Calculated properties

crystal	space group	system	method	remark	ionization energy [eV]
monoclinic NaLiNb2Br12	Pc, no. 7	2D sheet, 2-layer	r²SCAN+rVV10	doubtful	6.91